Computed values

ZrVS4 (P-6m2), Cl substituting for S (next to 3 Zr), under +1% of biaxial strain in the (0001) plane, 1 in 16
functional: DFT (r2SCAN)
density of electronic states g(E) within roughly 0.4 eV on either side of the Fermi level: 0.310 states/eV per atom
spin polarisation near the Fermi level: 3.57 %
total magnetic moment per cell: 3.35 μB
highest spin magnetic moment among all atomic sites: 1.084 μB

Ga4N3P (P3m1), Cd substituting for Ga (site 2 of 4), 1 in 16
functional: DFT (r2SCAN)
density of electronic states g(E) within roughly 0.4 eV on either side of the Fermi level: 0.049 states/eV per atom

Hf<sub>5</sub>ZrAl<sub>2</sub>N<sub>2</sub> (Cm, No. 8), neutral zirconium-on-hafnium antisite (Zr<sub>Hf</sub>) (site 3 of 5), 30 atoms per supercell
functional: DFT-PBE
density of electronic states g(E) within roughly 0.4 eV on either side of the Fermi level: 0.488 states/eV per atom

tantalum (Im-3m, No. 229), substitutional scandium (Sc<sub>Ta</sub>), 1 in every 32 substituted
functional: DFT-PBE
density of electronic states g(E) within roughly 0.4 eV on either side of the Fermi level: 1.277 states/eV per atom